| formula | symmetry | system | functional | shortest Cl-Si distance [Å] | shortest Cl-Ir distance [Å] | distance of Cl from the nearest ideal Si site (a vacated one) [Å] | length of Cl's hop [Å] |
|---|---|---|---|---|---|---|---|
| iridium monosilicide | Pnma, orthorhombic | Cl_{i} diffusion, at the highest saddle for diffusion in three dimensions, Cl next to 2 Si and 2 Ir, host Si displaced off the lattice sites | r²SCAN | 2.06 | 2.23 | 1.54 | 1.77 |